Calculations on tetragonal TaTe4 in P4/ncc (at 300 K) with r2SCAN+rVV10 yield a cubic forces at classical thermal displacements percent of harmonic of 16, a four phonon percent of heat carrying phonons scattering of 3 and a tunnelling percent of conductivity of 6.
Calculations on tetragonal DyRh2Si2 in I4/mmm with r2SCAN yield an electron phonon coupling lambda of 0.34, a three lowest branches share of lambda of 26 %, a superconducting temperature without 4f moments of 0.00 K, a superconducting temperature anisotropic without 4f moments of 0.00 K, a Sommerfeld coefficient with phonon enhancement of 6.9 mJ/(K² mol of formula units) and a states of both spins at Fermi level of 0.44 per eV per atom.
Calculations on holes in Hg3TeS2 in Cc with r2SCAN + SOC (remark: The undoped crystal's own electrons and holes change the coefficient by 10 μV/K or more up to 10¹⁹ per cm³ at 300 K, up to 10²⁰ at 600 K and up to 10²⁰ at 900 K, and the second set's often at heavier doping and lower temperature too. Those values, of which some even have their sign reversed, hang on the gap, and on giving electrons and holes the same relaxation time. r2SCAN usually makes a gap too narrow) yield a highest power factor over relaxation time (with a coefficient of at least 100 microvolt per K, 300 K) of 5.8 ×10¹⁰ W/(m K² s).
Calculations on NaBa2AgO4 in P4/mmm (at 600 K) with r2SCAN yield a lattice thermal conductivity of 2.2 W/(m K), an isotopically pure lattice thermal conductivity of 2.2 W/(m K), a lattice thermal conductivity in 100 nm grains of 1.9 W/(m K), a lattice thermal diffusivity of 0.94 mm²/s, an isochoric heat capacity of 2.38 MJ/(m³ K) and a heat capacity weighted anharmonic linewidth percent of frequency of 6.1.